compound	symmetry	system	method	remark	result
tetragonal HfZn2Zr	P4/mmm, no. 123	neutral antisite Zn on the Hf sublattice (ZnHf), cell size N_atoms = 32	HSE06 hybrid DFT	-	computed gap between filled and empty levels 0.000 eV
monoclinic AlGa3In4Sb8	Cm, no. 8	substitutional Sn impurity at the Ga site (SnGa) (site 2 of 3), 1/6 substitution	HSE06 hybrid DFT	-	computed gap between filled and empty levels 0.000 eV
tetragonal Pb2SeTe	I41/amd, no. 141	neutral antisite Se on the Pb sublattice (SePb), cell size N_atoms = 32	HSE06 hybrid DFT	doubtful: the moment doesn't fit the electron count, so bands are partly filled on this k-mesh	computed gap between filled and empty levels 0.000 eV; net spin moment of the cell 1 μB; largest spin moment on one atom 0.360 μB
rhombohedral F6PbPd	R-3m, no. 166	substitutional Cr impurity at the Pd site (CrPd), 1/4 substitution	r2SCAN50	-	computed gap between filled and empty levels 4.876 eV; net spin moment of the cell 2 μB; largest spin moment on one atom 2.050 μB
triclinic Ge15Si	P1, no. 1	neutral missing Ge atom (VGe) (site 8 of 15), cell size N_atoms = 32	DFT (PBEsol)	-	computed gap between filled and empty levels 0.000 eV
tetragonal Ge3Si7	I-4m2, no. 119	neutral missing Si atom (VSi) (site 4 of 4), cell size N_atoms = 50	HSE06 hybrid DFT	-	computed gap between filled and empty levels 0.096 eV
silicon-III	-	W on a lattice site (WSi), 1/64 substitution	HSE06 hybrid DFT	doubtful: a hybrid seldom loses a moment, so this one has probably kept a false state from its start	computed gap between filled and empty levels 0.167 eV; net spin moment of the cell 0.000 μB; largest spin moment on one atom 0.818 μB
orthorhombic InS (indium monosulfide)	Pnnm, no. 58	substitutional C impurity at the S site (CS), with 6.25% carbon	HISS	-	computed gap between filled and empty levels 1.493 eV
zinc-blende ZnO	-	substitutional Co impurity at the Zn site (CoZn), 1/16 substitution	DD-r2SCANH	-	computed gap between filled and empty levels 1.804 eV; net spin moment of the cell 3.002 μB; largest spin moment on one atom 2.673 μB
rhombohedral FeLa2LiO6	R-3, no. 148	substitutional Ru impurity at the Li site (RuLi), 1/4 substitution	HSE06 hybrid DFT	not the ground state	computed gap between filled and empty levels 2.162 eV; net spin moment of the cell 17 μB; largest spin moment on one atom 3.350 μB
Sn3O4	P21/c	Ta substituting for Sn (3-fold site), 1 in 12	HISS	-	computed gap between filled and empty levels 1.591 eV; net spin moment of the cell 1 μB
monoclinic Na4H12N8C8O11F	Cm, no. 8	-	HSE06 hybrid DFT	-	computed gap between filled and empty levels 2.173 eV; largest spin moment on one atom 0.358 μB
orthorhombic AsAuTe	Pca21, no. 29	neutral antisite Au on the As sublattice (AuAs), cell size N_atoms = 24	r2SCAN+rVV10	-	computed gap between filled and empty levels 0.000 eV
In3PAs2	P21	Sn substituting for In (site 2 of 3), 1 in 12	r2SCAN+D3(BJ)-ATM+SOC	-	computed gap between filled and empty levels 0.000 eV
Sc6WSb2	P31m	neutral Sb vacancy, 27-atom cell	HSE06 hybrid DFT	-	computed gap between filled and empty levels 0.000 eV
monoclinic Al3GaIn3P7	Cm, no. 8	neutral missing In atom (VIn) (site 1 of 3), cell size N_atoms = 42	r2SCAN+D3(BJ)	-	computed gap between filled and empty levels 0.000 eV